DFT results

WSSe (space group P-6m2), P-6m2 order with 35% unlike pairs / GFN1-xTB (tight binding) / ΔE relative to the P63mc configuration: 1.162 meV atom⁻¹
trigonal TiSiC2 (space group #156), ordering with P3m1 symmetry, 38% of pairs unlike / revPBE (remark: doubtful: it includes the strain energy of another functional's geometry) / ΔE relative to the P63mc configuration: -16.90 meV atom⁻¹
trigonal ZrSiC2 (space group #156), ordering with P3m1 symmetry, 25% of pairs unlike / GGA-PBE / ΔE relative to the P63mc configuration: -38.83 meV atom⁻¹